Simulation summary

crystal  space group  case  theory  density of states within about 0.4 eV of the Fermi level [states/eV per atom]
Pt4Cu2Al9  P-1, no. 2  neutral missing Al atom (next to 6 Al and 5 Pt), simulation box of 30 atoms  r2SCAN  0.229